Simulation summary

single-layer α-In<sub>2</sub>Se<sub>3</sub>-structured Ga<sub>2</sub>SSe<sub>2</sub> with atomic planes S/Ga/Se/Ga/Se from the bottom up, AbBaC-stacked and polar, not strained to the reference, which is the polar form with its tetrahedral metal below
functional: r2SCAN meta-GGA
remark: not checked against measurements
ΔE relative to the polar phase: 1.63 meV per 5-atom cell

an α-In2Se3-type monolayer of AlInSe3 (Se-Al-Se-In-Se from the bottom), the polar form is the one with its fourfold metal below, in a form with sixfold metals and the middle anion centred (AbCaB), on its own relaxed lattice
functional: DFT-LDA
remark: not checked against measurements
ΔE relative to the polar phase: 50.95 meV per 5-atom cell

α-In<sub>2</sub>Se<sub>3</sub>-structured AlGaSe<sub>2</sub>Te monolayer ordered Se-Al-Te-Ga-Se from its bottom face, reversed state with the fourfold cation uppermost, in-plane lattice held at the polar value, polar state having the fourfold cation beneath
functional: DFT-LDA
remark: not checked against measurements; the gap closes away from the polar form, so it's sensitive to the k-mesh; the polar form is unstable
ΔE relative to the polar phase: -367.20 meV per 5-atom cell

α-In<sub>2</sub>Se<sub>3</sub>-structured Ga<sub>2</sub>Se<sub>3</sub> single layer, at +2% biaxial strain, in a form with both metals fourfold, on the polar form's lattice
functional: DFT-LDA
remark: not checked against measurements
ΔE relative to the polar phase: 64.95 meV per 5-atom cell